Computed values

compound & case & method & remark & result \\
\hline
H-passivated Si(001)-(2×1) with −3.0% biaxial in-plane strain & reaction Si2H6(g) + H* → SiH3* + SiH4(g) (exchange with a surface group; the molecule's Si atom gives one of its own H atoms to the leaving group, and takes the surface's) at a surface Si atom, 2.22 nm² cell & HSE06-D3(BJ)//r2SCAN+rVV10 & not checked against measurements & activation energy with respect to the adsorbed reactant 1.83 eV; relative energy of the transition state (zero = separated reactants) 1.34 eV; reverse activation energy from the adsorbed products 1.94 eV; overall kinetic barrier for reaction and desorption (largest cumulative climb between any state and a later one) 1.83 eV \\
SiOCH model surface of methylated a-SiO$_{2}$ (2.8 Si-CH$_{3}$/nm², 1.4 OH/nm²) & reaction C2H3O2* + NH3 → AcOH + NH2* at a full inhibitor layer of acetic acid (bound by AcOH + OH* → C2H3O2* + H2O; 0.7 per nm²), 1.45 nm² cell & rev-vdW-DF2//r2SCAN+rVV10 & r2SCAN+rVV10 missed its lab check on layers' densities and losses; one patch of a glass that a learned potential made; the slab may have a lower form & energy barrier with respect to the adsorbed state 0.62 eV; ΔE$_{TS}$ (vs. separated reactants) 0.27 eV; ΔE$_{r}$ for forming the adsorbed products from the non-interacting reactants -0.12 eV; reaction energy from the separated reactants to the separated products 0.35 eV; byproduct desorption energy, E$_{des}$ 0.46 eV \\